Simulation summary

We ran r2SCAN+rVV10 on a vacuum-separated Hf0.5Zr0.5O2 (111) slab containing 6 cation planes and constructed from the non-centrosymmetric orthorhombic structure (space group Pca2_1) (polar axis c, Hf and Zr in alternate planes, with 1 × (OH⁻ added on the positive face and H⁺ added on the negative face), doped with 1 Ti for Hf per 45 Å² cell, dopants in the outermost cation layer at the polarization's negative face) (remark: not checked against measurements) and found that its doping reaction energy (reactant: rutile TiO2, by-product: monoclinic HfO2) is 0.090 eV per Ti.

We ran PBEsol on r2SCAN+rVV10 geometries on a free-standing (101) film of 6 cation layers cut from tetragonal (P42/nmc) ZrO2 (indexed on a 3.6 × 3.6 × 5.2 Å cell, with 2 H2O taken up on each face, doped with 1 Ti for Zr per 45 Å² cell, dopants in the second cation layer) (remark: not checked against measurements) and found that its doping reaction energy (reactant: rutile TiO2, by-product: monoclinic ZrO2) is -0.073 eV per Ti.